Calculated properties

NbWS2Se2 [P-6m2], -1% biaxial strain in the (0001) plane by RPBE -> DOS within ~0.2 eV of E_F 0.483 states/eV per atom
PtCu₃Al₄ [P4/mmm], (001) biaxial strain, ε = +1.5% by GGA-PBE -> DOS within ~0.2 eV of E_F 0.260 states/eV per atom
iron monosilicide [Fm-3m] by GGA-PBEsol (remark: not the ground state) -> DOS within ~0.2 eV of E_F 1.392 states/eV per atom, mean Fermi velocity ⟨v_F⟩ 2.539 10⁵ m/s, spin polarization near the Fermi level -60.44 %, highest spin magnetic moment among all atomic sites 1.193 μ_B, ΔE relative to P213 839.3 meV/atom
MoReSe4, sheet, +1.6% uniaxial strain in its plane, at right angles to a shortest lattice vector, other dimensions held by GGA-PBE -> DOS within ~0.2 eV of E_F 0.492 states/eV per atom, strain-induced change in total energy 1.813 meV/atom, uniaxial stress as force per unit width (positive for tension) 1.291 N/m